Simulation summary

When Cs₂Hg₂Br₂ICl₃ (Pm) is calculated with r2SCAN, the mean nearest-neighbor distance dNN(I) is 2.749 Å and the mean nearest-neighbor distance dNN(Cl) is 2.482 Å. We ran HSE06 on Mo₆Sn₂O (Fm3̄m) and found that its ΔEf is -0.02 eV/atom.